DFT results

r2SCAN ΔSCF on r2SCAN+rVV10 geometries gives a Cl atom (in Cl3W; bonded to W) of reacted WCl5 (split into Cl3W (on Ru) and 2 × Cl (on Ru)) on clean Ru(0001) surface (surface coverage 0.99 nm⁻²) (remark: its lab check passed, but had no case like this; other products may be lower) a binding energy of the Cl 2p3/2 photoemission line (zero at the Fermi level, calibrated using one measured line) of 197.79 eV.
PBEsol ΔSCF on r2SCAN+rVV10 geometries predicts that a Cl atom (bonded to Si, and to Hf of the surface; Cl-Si 2.32 Å, Cl-surface Hf 2.68 Å) of intact adsorbed Si(nPr)Cl3 on hydroxylated m-HfO2(-111) with terminal and bridging OH coverages of 2.3 and 2.3 nm⁻² (surface coverage 0.76 nm⁻²) (remark: its lab check passed, but had no case like this; at best metastable, as a reacted form is lower) has a Cl 2p3/2 binding energy (referenced to the vacuum level of the adsorbate-free surface, calibrated to one measured line) of 203.92 eV.
PBEsol ΔSCF on r2SCAN+rVV10 geometries gives a Cl atom (bonded to Al and 2 Ru of the surface; one of 2 alike) of reacted InCl3 (split into ClIn (on Ru) and 2 × Cl (on Al and Ru)) on bare RuAl(110) (coverage 1.00 per nm²) (remark: its lab check passed, but had no case like this; other products may be lower) a binding energy of the Cl 2p3/2 photoemission line (zero at the Fermi level, calibrated using one measured line) of 198.93 eV.
PBEsol ΔSCF on r2SCAN+rVV10 geometries predicts that a Cl atom (bonded to Hf, and to Al of the surface; one of 4 alike) of intact adsorbed HfCl4 on bare AlN(10-10) surface (surface coverage 1.08 nm⁻²) (remark: its lab check passed, but had no case like this) has a Cl 2p3/2 binding energy (referenced to the vacuum level of the adsorbate-free surface, calibrated to one measured line) of 204.47 eV.